Simulation summary

Within HSE06, V_O with 2 added H near the a-Al2O3/a-SiO2 interface (at a depth of 0.5 Å in amorphous SiO2 from interface 1) (remark: one site in one model; includes a wider rearrangement of the stack; this method missed its lab check) is found to have a transition level above valence band of amorphous Al2O3 (+2/0) of 2.79 eV.